Relaxed structures from a DFT study of these cases:
- an O vacancy with added 2 H near the interface of amorphous SiO2 on amorphous InGaZnO4
- an O vacancy near the interface of amorphous SiO2 on amorphous InGaZnO4

They can include metastable forms and reference structures, such as a clean host or a free molecule. Learned potentials proposed many of the starting structures, and made any amorphous part.

A periodic cell (Ga20H2In20O149Si35Zn20, charge +4), relaxed in r2SCAN:
246
Lattice="11 0 0 0 11 0 0 0 26.3236" pbc="T T T"
O 7.39 9.885 -0.002
Si 9.081 9.991 0.029
O 9.472 0.517 0.136
O 6.683 4.463 0.15
O 6.53 1.817 0.351
O 4.389 3.666 0.484
O 1.576 7.431 0.588
Ga 6.139 0.069 0.691
Zn 8.669 2.055 0.701
O 1.941 2.34 0.791
In 5.14 5.742 0.887
O 2.049 10.276 0.871
O 9.415 6.101 1.139
O 6.355 7.449 1.103
O 9.635 9.081 1.239
Zn 0.292 6.173 1.417
In 8.274 7.67 1.874
Zn 2.903 3.799 2.024
Ga 1.301 8.743 1.991
O 9.024 3.228 2.152
In 1.924 0.92 2.31
O 1.053 4.649 2.345
O 6.113 10.719 2.469
O 4.278 5.33 2.71
Zn 4.764 9.313 2.817
Ga 10.671 3.509 2.931
O 2.94 8.429 2.898
O 0.242 7.411 3.049
O 6.021 2.825 3.134
O 0.853 10.158 3.215
O 0.387 1.897 3.336
O 3.591 10.909 3.343
O 3.108 2.487 3.477
Zn 7.878 2.482 3.536
O 8.171 8.519 3.743
Ga 5.609 4.498 3.782
O 7.063 5.624 3.932
Zn 3.789 6.935 3.854
Zn 7.472 10.293 3.899
In 5.088 1.198 4.035
Zn 0.839 5.778 4.207
O 8.604 0.825 4.26
Ga 2.369 9.865 4.275
O 5.24 8.163 4.352
O 10.365 4.432 4.561
In 10.672 0.555 4.746
In 10.058 8.121 4.67
O 2.537 6.096 5.014
Zn 6.917 7.374 4.995
Ga 2.606 2.193 5.239
O 6.209 10.875 5.291
O 1.816 0.519 5.441
In 8.421 4.915 5.427
O 4.832 4.54 5.454
O 7.343 3.108 5.559
O 10.643 9.741 5.737
O 8.732 6.93 5.847
O 2.8 8.979 5.772
O 4.311 1.87 5.937
O 0.302 6.946 6.038
Zn 5.104 9.303 6.031
O 1.912 3.546 6.331
In 7.973 1.211 6.399
O 10.155 1.8 6.383
Zn 10.901 3.591 6.44
Ga 3.26 4.949 6.361
Ga 1.996 7.494 6.539
Ga 5.717 3.492 6.736
O 6.313 7.936 6.978
O 9.499 4.758 7.32
In 2.09 10.464 7.322
O 3.149 6.388 7.494
Ga 10.076 6.617 7.456
O 8.282 10.483 7.49
O 6.199 1.831 7.631
O 6.671 4.915 7.622
Zn 10.143 9.752 7.611
O 4.327 10.165 7.627
Ga 4.559 0.992 7.696
O 4.067 3.873 7.911
Ga 7.609 8.827 7.924
O 2.794 1.264 8.243
O 1.603 8.587 8.159
Zn 5.699 6.615 8.344
O 9.293 8.084 8.3
Zn 10.385 1.606 8.417
O 8.536 2.233 8.507
Ga 2.416 3.034 8.457
O 0.369 10.951 8.493
Ga 8.031 4.056 8.606
O 0.449 6.136 8.728
O 0.579 3.23 8.774
Ga 6.864 1.523 9.441
In 2.338 6.976 9.407
O 4.401 7.689 9.491
O 6.914 9.149 9.618
O 5.087 0.771 9.733
Ga 10.838 4.696 9.657
Zn 4.868 4.128 9.819
In 4.831 9.667 9.764
O 6.667 3.365 9.929
O 9.007 4.905 9.963
Zn 0.97 9.691 10.006
O 3.152 3.088 10.256
O 6.367 6.188 10.386
O 3.574 5.601 10.598
O 2.886 10.183 10.76
O 7.723 0.783 10.908
In 8.43 9.749 10.86
O 10.389 10.389 10.938
In 3.203 1.185 10.991
O 1.455 8.053 11.084
Ga 8.005 5.939 11.173
Ga 4.857 6.839 11.236
O 0.601 5.051 11.325
O 9.847 2.571 11.462
Zn 2.42 4.337 11.533
O 9.066 7.375 11.631
In 7.822 2.777 11.771
Ga 10.657 0.959 11.877
O 1.339 1.695 12.021
O 4.843 8.594 12
O 5.771 2.566 12.314
In 0.191 6.998 12.334
Zn 10.669 3.901 12.6
O 7.641 4.757 12.57
In 2.759 9.016 12.691
O 7.632 9.576 12.805
O 3.673 1.188 13.091
O 4.629 5.886 13.086
O 2.222 6.973 13.434
Zn 8.599 8.023 13.448
O 10.001 0.159 13.492
Si 5.182 1.622 13.536
O 2.553 4.272 13.481
Ga 5.843 9.295 13.454
O 10.254 5.587 13.624
O 6.02 0.237 13.696
Zn 7.989 0.336 13.65
In 5.899 4.319 13.663
O 10.459 8.471 13.765
O 1.444 10.222 13.766
Si 3.174 5.745 13.895
In 1.976 2.136 14.005
O 8.286 2.228 14.037
O 10.931 2.856 14.214
Si 10.92 9.971 14.192
O 6.754 7.725 14.306
O 4.199 9.287 14.451
O 5.175 2.687 14.742
Si 9.527 2.66 14.992
Si 9.865 5.55 15.17
O 6.654 5.276 15.472
O 3.574 5.753 15.482
O 9.128 4.155 15.605
O 8.808 6.742 15.55
Si 7.18 6.858 15.582
H 7.336 4.646 15.792
O 10.528 10.176 15.786
O 2.08 2.117 16.007
Si 4.139 9.769 16.004
O 0.198 5.722 16.068
O 9.771 1.716 16.295
O 5.48 10.63 16.285
O 2.823 10.605 16.4
O 8.011 10.842 16.47
Si 9.598 0.146 16.669
O 4.571 3.852 17.044
Si 3.736 5.204 16.991
O 6.677 7.444 16.97
O 4.224 8.508 17.003
Si 2.551 1.054 17.083
Si 6.615 0.283 17.199
O 6.43 1.898 17.304
Si 0.781 5.612 17.53
O 2.238 4.988 17.617
Si 5.293 7.623 17.806
O 3.888 1.476 17.9
Si 5.056 2.574 17.869
O 4.54 6.21 17.976
O 9.961 10.971 18.248
O 1.426 0.91 18.268
O 0.624 7.001 18.308
O 10.742 4.586 18.417
O 6.569 10.743 18.723
Si 0.133 0.622 19.122
O 5.814 8.278 19.187
O 5.362 3.045 19.398
Si 10.279 3.606 19.494
O 2.64 8.173 19.557
O 10.488 2.109 19.666
Si 1.241 7.398 19.741
Si 5.864 9.792 19.809
O 4.298 10.185 20.105
O 3.085 4.045 20.528
H 9.054 5.189 20.523
O 0.198 8.334 20.53
O 0.383 10.938 20.529
Si 4.71 3.843 20.616
O 9.253 4.239 20.646
O 1.444 6.032 20.597
O 5.39 5.344 20.666
Si 3.409 8.997 20.739
O 6.654 9.889 21.201
O 4.454 7.975 21.433
Si 0.647 9.621 21.423
Si 2.408 5.126 21.531
O 2.241 9.52 21.739
Si 4.962 6.489 21.759
O 4.899 3.021 21.997
O 7.407 2.952 22.37
Si 8.697 3.827 22.442
O 3.597 5.84 22.383
O 1.435 4.55 22.675
O 6.27 6.621 22.682
O 10.77 9.65 22.749
O 8.707 7.944 22.801
Si 6.695 10.331 22.769
O 8.552 5.348 22.871
O 5.995 0.793 22.975
Si 5.971 2.388 23.003
O 9.989 3.062 22.954
O 8.288 10.54 23.075
Si 7.744 6.755 23.298
Si 9.33 9.352 23.405
O 6.042 9.224 23.718
Si 1.609 4.767 24.276
O 5.723 2.981 24.481
Si 10.394 3.088 24.558
O 2.044 6.264 24.657
O 2.493 3.521 24.826
O 0.45 1.94 24.897
O 0.085 4.555 24.869
O 7.585 6.745 24.903
O 2.667 8.969 25.029
O 9.555 9.229 24.985
O 2.82 0.767 25.157
O 8.996 3.223 25.363
Si 1.971 2.121 25.519
Si 2.595 7.447 25.625
In 5.97 8.393 25.557
O 4.174 7.085 25.916
Si 3.029 10.317 25.895
In 8.524 5.17 25.963
Si 5.754 3.149 26.108
O 4.636 10.167 26.308

A periodic cell (Ga20H2In20O149Si35Zn20, charge +2), relaxed in r2SCAN:
246
Lattice="11 0 0 0 11 0 0 0 26.3236" pbc="T T T"
O 6.876 4.501 0.059
O 7.59 9.916 0.135
Si 9.284 10.016 0.08
O 9.728 0.511 0.281
O 6.697 1.838 0.374
O 4.608 3.714 0.524
O 1.515 7.439 0.494
Zn 8.825 2.095 0.601
Zn 0.417 5.762 0.636
Ga 6.262 0.105 0.727
O 2.147 2.468 0.749
O 2.109 10.402 0.809
In 5.362 5.762 0.93
O 9.515 6.047 0.97
O 6.596 7.437 1.136
O 9.96 9.031 1.198
In 8.584 7.559 1.925
Ga 0.904 8.681 1.923
Zn 2.96 3.86 2.016
O 9.033 3.203 2.148
In 1.895 0.964 2.223
O 1.038 4.706 2.208
O 6.042 10.746 2.483
O 4.281 5.364 2.676
Zn 4.618 9.344 2.748
O 2.687 8.421 2.834
Ga 10.666 3.58 2.874
O 5.989 2.829 3.149
O 10.928 7.438 3.08
O 0.726 10.218 3.136
O 0.417 1.977 3.308
O 3.505 10.898 3.335
O 3.119 2.508 3.454
Zn 7.848 2.478 3.47
O 8.136 8.537 3.691
Ga 5.559 4.497 3.792
Zn 3.646 6.958 3.752
O 7.017 5.624 3.904
Zn 0.771 5.885 3.942
Zn 7.392 10.284 3.886
In 5.02 1.196 4.011
O 8.543 0.824 4.239
Ga 2.232 9.815 4.162
O 5.117 8.178 4.266
O 10.338 4.5 4.505
In 10.63 0.601 4.676
In 9.947 8.167 4.79
O 2.403 6.115 4.942
Zn 6.815 7.388 4.897
Ga 2.555 2.206 5.195
O 6.132 10.871 5.277
O 1.746 0.556 5.397
O 4.764 4.584 5.449
In 8.387 4.938 5.394
O 7.277 3.15 5.568
O 2.674 9.001 5.715
O 10.605 9.818 5.756
O 4.261 1.894 5.922
O 8.588 6.956 5.87
Zn 4.998 9.3 5.973
O 0.19 6.989 6.1
O 10.096 1.86 6.321
O 1.861 3.556 6.293
Zn 10.863 3.651 6.348
Ga 3.159 4.982 6.298
In 7.917 1.248 6.367
Ga 1.891 7.525 6.518
Ga 5.635 3.513 6.738
O 6.205 7.939 6.931
O 9.444 4.771 7.3
In 2.007 10.493 7.255
O 3.028 6.4 7.449
O 8.197 10.493 7.429
Ga 10.002 6.626 7.513
O 6.143 1.838 7.628
Zn 10.06 9.813 7.627
O 4.249 10.158 7.586
Ga 4.514 0.979 7.662
O 6.596 4.92 7.65
Ga 7.518 8.835 7.849
O 4.002 3.909 7.898
O 2.754 1.27 8.217
O 1.564 8.624 8.17
Zn 10.357 1.659 8.349
O 9.209 8.125 8.297
Ga 2.384 3.041 8.442
Zn 5.661 6.62 8.358
O 8.487 2.226 8.486
O 0.321 10.999 8.458
Ga 7.97 4.046 8.592
O 0.549 3.252 8.759
O 0.362 6.16 8.782
Ga 6.826 1.489 9.442
In 2.283 6.978 9.398
O 4.351 7.656 9.496
O 6.842 9.141 9.556
O 5.05 0.737 9.716
Ga 10.777 4.681 9.672
In 4.761 9.637 9.729
Zn 4.824 4.128 9.819
O 6.614 3.334 9.925
O 8.94 4.912 9.94
Zn 0.936 9.679 9.968
O 3.122 3.067 10.242
O 6.3 6.165 10.409
O 3.494 5.586 10.581
O 2.849 10.154 10.746
In 8.394 9.636 10.811
O 7.694 0.749 10.921
O 10.327 10.367 10.854
In 3.166 1.159 10.966
O 1.389 8.043 11.082
Ga 7.943 5.918 11.194
O 0.538 5.018 11.334
Ga 4.788 6.775 11.296
O 9.792 2.583 11.422
Zn 2.363 4.304 11.516
O 9.002 7.358 11.639
Ga 10.583 0.947 11.794
In 7.756 2.792 11.761
O 1.284 1.633 11.957
O 4.758 8.535 12.053
In 0.139 6.961 12.34
O 5.743 2.593 12.383
Zn 10.581 3.897 12.626
O 7.634 4.744 12.593
In 2.697 8.981 12.697
O 7.551 9.512 12.717
O 3.624 1.194 13.065
O 4.589 5.776 13.072
O 9.944 0.121 13.403
Zn 7.909 0.313 13.397
O 2.193 6.925 13.387
Si 5.134 1.603 13.549
O 2.466 4.224 13.458
Zn 8.52 7.997 13.505
Ga 5.771 9.263 13.499
O 5.946 0.189 13.653
O 10.254 5.565 13.669
O 10.405 8.454 13.716
O 1.393 10.209 13.776
In 5.987 4.286 13.894
Si 3.131 5.684 13.862
In 1.905 2.1 13.95
O 8.217 2.159 13.961
Si 10.85 9.953 14.133
O 10.863 2.747 14.168
O 6.721 7.879 14.43
O 4.095 9.296 14.524
O 5.135 2.582 14.816
Si 9.44 2.605 14.94
Si 9.756 5.495 15.199
O 9.054 4.077 15.521
O 6.347 5.415 15.525
O 3.427 5.723 15.466
O 8.694 6.701 15.492
Si 7.042 6.824 15.635
O 10.423 10.126 15.723
O 2.106 2.115 15.957
Si 4.072 9.772 16.075
O 9.659 1.637 16.229
O 0.057 5.634 16.162
O 5.381 10.699 16.306
Si 9.512 0.087 16.625
O 2.77 10.617 16.562
O 7.934 10.736 16.599
O 4.563 3.855 17.025
Si 3.685 5.189 16.956
Si 2.536 1.127 17.101
O 6.665 7.497 17.064
O 4.221 8.557 17.119
Si 6.538 0.212 17.273
O 6.415 1.831 17.419
O 2.208 4.881 17.617
Si 0.705 5.472 17.596
Si 5.072 2.612 17.861
Si 5.268 7.588 17.87
O 3.816 1.595 18.012
O 4.456 6.2 17.96
O 9.994 10.93 18.188
O 1.389 1.164 18.314
O 0.696 6.94 18.292
O 10.795 4.455 18.541
O 6.415 10.619 18.779
Si 0.119 0.617 19.067
O 5.706 8.134 19.346
O 5.365 3.136 19.4
H 2.746 2.9 19.646
O 10.311 2.083 19.661
Si 1.301 7.337 19.716
O 2.683 8.161 19.653
H 9.398 1.878 19.927
Si 5.864 9.646 19.936
Si 10.627 3.785 19.977
O 2.932 3.511 20.39
O 0.402 10.866 20.429
O 1.627 5.945 20.501
O 4.36 10.02 20.455
O 0.251 8.227 20.567
Si 4.67 3.742 20.68
O 9.261 4.13 20.765
O 4.75 5.326 20.839
Si 3.375 8.852 20.963
Si 1.599 4.461 21.074
O 6.781 9.784 21.247
Si 0.633 9.576 21.396
O 2.187 9.53 21.823
O 4.069 7.691 21.855
O 4.979 2.954 22.022
Si 4.904 6.345 22.11
O 6.466 6.67 22.28
O 7.562 2.974 22.436
Si 8.856 3.928 22.355
O 1.97 4.53 22.613
O 10.748 9.729 22.696
O 8.789 7.973 22.814
Si 6.748 10.307 22.801
O 6.078 0.788 22.907
Si 6.145 2.382 23.018
O 10.217 3.351 23.004
O 8.569 5.352 23.077
Si 7.769 6.795 23.215
O 8.318 10.558 23.156
O 4.329 5.5 23.38
Si 9.372 9.372 23.435
O 6.074 9.231 23.767
Si 2.867 4.995 23.916
O 5.833 2.921 24.497
Si 10.556 3.364 24.628
O 2.266 6.321 24.633
O 0.712 2.265 24.849
O 2.909 3.643 24.79
O 7.443 6.83 24.799
O 9.663 9.26 25.002
O 2.986 0.88 25.119
O 2.795 9.041 25.053
O 10.897 4.85 25.204
O 9.079 3.117 25.282
Si 2.223 2.303 25.467
In 6.109 8.417 25.644
In 8.669 5.225 25.664
Si 2.694 7.523 25.671
Si 3.137 10.422 25.887
Si 5.941 3.18 26.109
O 4.248 7.188 26.119
O 4.755 10.237 26.316

A periodic cell (Ga20H2In20O149Si35Zn20, charge +2), relaxed in r2SCAN:
246
Lattice="11 0 0 0 11 0 0 0 26.3236" pbc="T T T"
O 6.871 4.497 0.047
O 7.585 9.921 0.142
Si 9.277 10.012 0.069
O 9.727 0.513 0.209
O 6.702 1.841 0.361
Zn 8.83 2.096 0.546
O 4.602 3.714 0.51
O 1.511 7.459 0.494
Zn 0.423 5.78 0.631
Ga 6.257 0.112 0.725
O 2.129 2.486 0.73
O 2.131 10.428 0.803
In 5.358 5.763 0.928
O 9.525 6.061 0.971
O 6.612 7.424 1.122
O 9.954 9.056 1.21
In 8.589 7.57 1.933
Ga 0.895 8.684 1.937
Zn 2.943 3.872 2.014
O 9.031 3.203 2.095
In 1.895 0.978 2.216
O 1.028 4.716 2.197
O 6.028 10.751 2.478
O 4.271 5.367 2.668
O 2.675 8.431 2.84
Zn 4.605 9.354 2.766
Ga 10.654 3.585 2.852
O 5.98 2.836 3.134
O 10.909 7.444 3.082
O 0.722 10.23 3.127
O 0.4 1.981 3.284
O 3.498 10.909 3.341
O 3.104 2.516 3.445
Zn 7.843 2.485 3.429
O 8.125 8.549 3.691
Ga 5.549 4.501 3.79
Zn 3.632 6.963 3.753
O 7.006 5.628 3.892
Zn 7.385 10.296 3.882
In 5.016 1.206 4.012
Zn 0.75 5.887 3.951
O 8.533 0.842 4.219
Ga 2.219 9.834 4.169
O 5.106 8.178 4.271
O 10.317 4.497 4.485
In 10.619 0.611 4.665
In 9.932 8.175 4.798
O 2.39 6.117 4.936
Zn 6.806 7.392 4.898
Ga 2.545 2.212 5.192
O 6.125 10.876 5.271
O 1.733 0.561 5.389
O 4.751 4.59 5.445
In 8.373 4.939 5.391
O 7.257 3.156 5.557
O 2.659 9.007 5.715
O 10.599 9.829 5.75
O 4.25 1.9 5.914
O 8.572 6.956 5.859
Zn 4.994 9.305 5.98
O 0.179 6.991 6.095
O 10.088 1.863 6.314
O 1.846 3.565 6.278
Zn 10.852 3.655 6.345
Ga 3.144 4.987 6.295
In 7.91 1.262 6.36
Ga 1.877 7.533 6.523
Ga 5.623 3.522 6.736
O 6.2 7.948 6.936
O 9.438 4.778 7.29
In 1.991 10.497 7.257
O 3.014 6.404 7.446
O 8.188 10.499 7.413
Ga 9.998 6.626 7.515
O 6.127 1.843 7.617
O 6.588 4.926 7.647
Zn 10.048 9.821 7.622
O 4.237 10.162 7.585
Ga 4.497 0.984 7.662
O 3.988 3.913 7.895
Ga 7.512 8.845 7.858
O 2.735 1.278 8.195
O 1.554 8.628 8.173
O 9.204 8.129 8.282
Zn 10.344 1.665 8.352
Zn 5.666 6.626 8.366
O 0.305 0.001 8.464
O 8.476 2.24 8.466
Ga 2.374 3.044 8.451
Ga 7.961 4.055 8.597
O 0.54 3.258 8.755
O 0.36 6.163 8.78
Ga 6.806 1.503 9.423
In 2.282 6.981 9.402
O 4.348 7.657 9.493
O 6.841 9.151 9.565
O 5.026 0.747 9.705
Ga 10.777 4.687 9.676
In 4.755 9.642 9.733
Zn 4.815 4.128 9.824
O 6.606 3.341 9.925
O 8.94 4.919 9.935
Zn 0.925 9.683 9.98
O 3.112 3.064 10.246
O 6.308 6.173 10.414
O 3.497 5.585 10.585
In 8.376 9.681 10.835
O 2.843 10.158 10.751
O 7.675 0.755 10.878
O 10.325 10.373 10.88
In 3.162 1.162 10.992
O 1.388 8.043 11.086
Ga 7.947 5.911 11.206
O 0.538 5.019 11.336
Ga 4.792 6.776 11.298
O 9.787 2.567 11.435
Zn 2.362 4.305 11.528
O 9.002 7.351 11.661
Ga 10.591 0.943 11.834
In 7.75 2.755 11.774
O 1.288 1.64 11.986
O 4.77 8.543 12.039
O 5.735 2.584 12.384
In 0.139 6.968 12.351
Zn 10.577 3.894 12.625
O 7.638 4.72 12.589
In 2.704 8.98 12.705
O 7.572 9.531 12.753
O 3.625 1.183 13.084
O 4.594 5.78 13.078
O 9.953 0.118 13.443
O 2.199 6.923 13.391
O 2.476 4.221 13.468
Zn 8.531 7.997 13.52
Ga 5.781 9.261 13.494
Zn 7.929 0.291 13.552
Si 5.135 1.599 13.56
O 5.955 0.191 13.668
O 10.258 5.563 13.669
O 10.415 8.453 13.749
O 1.402 10.205 13.784
In 5.989 4.283 13.891
Si 3.136 5.683 13.872
In 1.91 2.097 13.988
O 8.225 2.164 13.99
O 10.87 2.76 14.173
Si 10.865 9.951 14.176
O 6.716 7.869 14.43
O 4.114 9.277 14.506
O 5.135 2.586 14.82
Si 9.456 2.614 14.962
Si 9.763 5.505 15.199
O 9.07 4.089 15.541
O 6.354 5.401 15.528
O 3.428 5.717 15.477
O 8.693 6.705 15.486
Si 7.041 6.814 15.632
O 10.456 10.14 15.764
O 2.084 2.079 15.995
Si 4.097 9.75 16.06
O 9.691 1.652 16.244
O 0.059 5.672 16.162
O 5.415 10.66 16.298
O 2.795 10.587 16.522
O 7.962 10.758 16.566
Si 9.546 0.108 16.674
O 4.531 3.833 17.04
Si 3.672 5.178 16.969
Si 2.516 1.065 17.125
O 6.677 7.467 17.075
O 4.234 8.524 17.093
Si 6.564 0.203 17.261
O 6.405 1.821 17.404
O 2.186 4.893 17.627
Si 0.697 5.517 17.601
Si 5.053 2.579 17.855
Si 5.272 7.571 17.868
O 3.816 1.55 18.013
O 4.46 6.181 17.972
O 9.972 10.972 18.234
O 1.413 1.008 18.335
O 0.713 6.988 18.287
O 10.744 4.549 18.563
O 6.446 10.6 18.764
Si 0.077 0.687 19.146
O 5.711 8.126 19.343
O 5.366 3.113 19.397
O 2.699 8.217 19.63
O 10.499 2.124 19.71
H 2.722 2.826 19.713
Si 1.335 7.368 19.708
Si 10.743 3.672 19.902
Si 5.892 9.641 19.925
H 8.578 4.551 20.141
O 2.926 3.498 20.398
O 1.718 5.967 20.459
O 4.399 10.036 20.462
O 0.366 10.84 20.468
O 0.284 8.198 20.611
Si 4.655 3.712 20.672
O 9.251 4.178 20.735
O 4.767 5.295 20.836
Si 3.39 8.882 20.951
Si 1.609 4.504 21.059
O 6.813 9.76 21.238
Si 0.647 9.575 21.414
O 4.072 7.689 21.822
O 2.212 9.549 21.827
O 4.954 2.916 22.016
Si 4.897 6.343 22.087
O 6.466 6.659 22.253
O 7.527 2.968 22.404
Si 8.812 3.902 22.425
O 1.946 4.571 22.609
O 10.794 9.671 22.749
O 8.791 7.957 22.805
Si 6.781 10.282 22.787
O 6.092 0.757 22.913
O 10.227 3.37 22.94
Si 6.114 2.349 23.013
O 8.546 5.354 23.041
Si 7.748 6.807 23.21
O 8.347 10.542 23.154
O 4.322 5.511 23.365
Si 9.391 9.347 23.439
O 6.114 9.193 23.751
Si 2.86 5.018 23.907
O 5.83 2.911 24.485
Si 10.564 3.386 24.59
O 2.266 6.336 24.64
O 0.714 2.287 24.81
O 2.906 3.659 24.772
O 7.431 6.811 24.791
O 2.797 9.056 25.048
O 9.634 9.208 25.014
O 2.986 0.9 25.101
O 9.067 3.131 25.203
O 10.883 4.867 25.179
Si 2.221 2.32 25.45
In 6.111 8.424 25.647
In 8.665 5.234 25.684
Si 2.694 7.543 25.674
Si 3.144 10.443 25.873
Si 5.935 3.178 26.1
O 4.247 7.204 26.126
O 4.766 10.256 26.279

A periodic cell (Ga20H2In20O149Si35Zn20, charge +2), relaxed in r2SCAN:
246
Lattice="11 0 0 0 11 0 0 0 26.3236" pbc="T T T"
O 6.88 4.498 0.117
Si 9.263 10.027 0.083
O 9.696 0.535 0.227
O 7.573 9.927 0.163
O 6.667 1.851 0.362
O 4.572 3.756 0.399
O 1.503 7.484 0.51
Zn 8.77 2.087 0.622
Ga 6.24 0.121 0.732
O 2.157 2.535 0.737
Zn 0.411 5.82 0.72
O 2.134 10.48 0.802
In 5.329 5.769 0.917
O 9.512 6.09 1.013
O 6.577 7.437 1.123
O 9.938 9.071 1.227
In 8.548 7.601 1.945
Ga 0.875 8.693 1.971
O 8.997 3.226 2.134
Zn 2.897 3.909 2.067
In 1.896 1.005 2.227
O 1.003 4.726 2.247
O 6.02 10.759 2.484
O 4.252 5.365 2.659
O 2.668 8.447 2.842
Zn 4.602 9.364 2.783
Ga 10.625 3.593 2.89
O 5.954 2.845 3.124
O 10.905 7.451 3.102
O 0.718 10.245 3.132
O 0.372 1.98 3.272
O 3.493 10.923 3.345
O 3.079 2.527 3.461
Zn 7.819 2.508 3.487
O 8.108 8.56 3.709
Ga 5.537 4.51 3.789
Zn 3.616 6.974 3.756
O 6.992 5.636 3.909
Zn 7.372 10.308 3.899
In 5.01 1.214 4.022
Zn 0.714 5.896 4.02
O 8.526 0.844 4.234
Ga 2.214 9.852 4.18
O 5.096 8.176 4.274
O 10.294 4.497 4.518
In 10.613 0.614 4.673
In 9.916 8.186 4.813
O 2.391 6.114 4.938
Zn 6.792 7.396 4.919
Ga 2.543 2.215 5.216
O 6.102 10.873 5.277
O 1.731 0.564 5.394
O 4.744 4.588 5.445
In 8.344 4.946 5.426
O 7.253 3.142 5.541
O 2.657 9.008 5.716
O 10.613 9.829 5.758
O 4.252 1.908 5.924
O 8.567 6.963 5.87
Zn 4.982 9.302 5.991
O 0.178 6.984 6.088
O 10.093 1.857 6.326
O 1.841 3.572 6.288
Ga 3.142 4.99 6.302
In 7.919 1.263 6.381
Zn 10.845 3.651 6.377
Ga 1.873 7.538 6.53
Ga 5.607 3.509 6.737
O 6.198 7.946 6.941
O 9.433 4.78 7.302
In 1.986 10.494 7.267
O 3.013 6.408 7.446
O 8.191 10.482 7.396
Ga 10.002 6.625 7.521
O 6.126 1.837 7.618
O 6.599 4.916 7.623
Zn 10.051 9.817 7.633
O 4.227 10.155 7.595
Ga 4.495 0.974 7.681
O 3.988 3.916 7.9
Ga 7.513 8.838 7.869
O 2.727 1.282 8.183
O 1.541 8.622 8.169
O 9.209 8.124 8.286
Zn 10.341 1.658 8.376
Zn 5.667 6.614 8.366
O 8.474 2.237 8.461
Ga 2.373 3.046 8.456
O 0.303 10.997 8.479
Ga 7.953 4.051 8.61
O 0.535 3.257 8.751
O 0.367 6.156 8.773
Ga 6.795 1.503 9.427
In 2.284 6.978 9.404
O 4.35 7.648 9.484
O 6.846 9.15 9.574
O 5.015 0.743 9.701
Ga 10.777 4.687 9.676
Zn 4.813 4.118 9.839
In 4.759 9.63 9.754
O 6.605 3.34 9.923
O 8.942 4.916 9.939
Zn 0.92 9.68 9.996
O 3.107 3.055 10.246
O 6.312 6.162 10.404
O 3.498 5.575 10.582
O 2.839 10.151 10.748
O 7.667 0.748 10.863
In 8.37 9.686 10.861
O 10.323 10.369 10.896
In 3.147 1.155 10.999
O 1.39 8.034 11.082
Ga 7.947 5.901 11.214
O 0.544 5.014 11.33
Ga 4.797 6.765 11.293
O 9.782 2.549 11.433
Zn 2.365 4.297 11.535
O 8.997 7.347 11.663
In 7.749 2.724 11.796
Ga 10.591 0.933 11.86
O 1.284 1.643 11.995
O 4.788 8.544 12.004
O 5.725 2.567 12.365
In 0.142 6.965 12.352
Zn 10.584 3.88 12.611
O 7.627 4.701 12.585
In 2.714 8.969 12.705
O 7.595 9.534 12.787
O 3.619 1.16 13.08
O 4.596 5.774 13.069
O 2.203 6.912 13.385
O 9.953 0.109 13.466
Si 5.129 1.585 13.546
O 2.483 4.211 13.47
Zn 8.539 7.978 13.532
Ga 5.796 9.244 13.477
O 10.247 5.552 13.644
O 5.956 0.183 13.659
Zn 7.933 0.272 13.665
O 10.423 8.443 13.758
O 1.402 10.197 13.761
In 5.98 4.27 13.89
Si 3.142 5.675 13.874
In 1.915 2.084 14.007
O 8.23 2.165 14.011
O 10.874 2.759 14.162
Si 10.876 9.941 14.187
O 6.7 7.824 14.399
O 4.132 9.228 14.465
O 5.119 2.577 14.799
Si 9.473 2.618 14.973
Si 9.771 5.511 15.18
O 6.366 5.369 15.533
O 3.444 5.704 15.473
O 8.691 6.703 15.455
O 9.099 4.094 15.554
Si 7.037 6.791 15.616
O 10.48 10.136 15.778
O 2.023 2.019 16.013
Si 4.112 9.699 16.022
O 0.076 5.726 16.119
O 9.722 1.655 16.249
O 5.443 10.586 16.267
O 2.793 10.524 16.417
O 7.97 10.78 16.483
Si 9.555 0.11 16.671
O 4.462 3.776 17.033
Si 3.673 5.157 16.971
Si 2.51 0.971 17.098
O 6.692 7.456 17.055
O 4.234 8.472 17.056
Si 6.572 0.197 17.217
O 6.383 1.804 17.358
O 2.173 4.944 17.622
Si 0.688 5.561 17.567
Si 5.008 2.522 17.849
Si 5.286 7.548 17.85
O 3.846 1.413 17.919
O 4.493 6.148 17.962
O 9.915 10.971 18.247
O 1.417 0.781 18.293
O 0.682 7.018 18.28
O 10.719 4.586 18.505
O 6.515 10.584 18.722
Si 0.079 0.643 19.13
O 5.721 8.135 19.315
O 5.327 3.049 19.37
O 2.676 8.307 19.546
O 10.584 2.136 19.626
Si 1.344 7.417 19.677
Si 10.837 3.678 19.815
Si 5.919 9.655 19.886
H 8.671 4.524 20.167
O 4.425 10.08 20.391
O 1.804 6.05 20.452
O 0.277 10.852 20.508
O 3.02 3.63 20.616
Si 4.662 3.73 20.641
O 0.296 8.211 20.613
O 5.018 5.314 20.717
O 9.363 4.172 20.752
Si 1.736 4.526 20.887
Si 3.401 8.938 20.866
O 6.812 9.765 21.224
Si 0.655 9.588 21.419
O 4.09 7.713 21.693
O 2.236 9.592 21.775
Si 4.899 6.356 21.949
O 5.137 2.985 21.981
O 7.705 2.891 22.45
Si 8.899 3.926 22.427
O 6.411 6.696 22.373
O 1.606 4.7 22.619
O 8.802 7.951 22.827
O 10.85 9.622 22.793
Si 6.817 10.296 22.77
O 6.146 0.774 22.93
H 0.711 4.342 22.9
Si 6.22 2.369 22.991
O 10.335 3.486 23.041
O 8.546 5.365 23.018
O 4.107 5.481 23.106
O 8.395 10.542 23.106
Si 7.749 6.813 23.238
Si 9.418 9.345 23.443
O 6.164 9.219 23.759
Si 2.773 5.07 23.889
O 5.925 2.969 24.456
O 2.232 6.377 24.645
Si 10.54 3.357 24.733
O 2.808 3.67 24.665
O 7.466 6.807 24.828
O 0.681 2.245 24.893
O 9.623 9.231 25.028
O 3.002 0.934 25.1
O 2.777 9.087 25.057
O 9.03 3.128 25.257
O 10.906 4.835 25.285
Si 2.219 2.333 25.463
In 6.115 8.441 25.642
In 8.651 5.246 25.743
Si 2.679 7.581 25.687
Si 3.144 10.474 25.875
Si 5.941 3.201 26.074
O 4.234 7.21 26.093
O 4.761 10.265 26.272
